crystal, symmetry, method, total energy with respect to the WC structure type [meV per atom]
WP, Fm-3m, MACE-MPA-0 (machine-learned potential), 786.4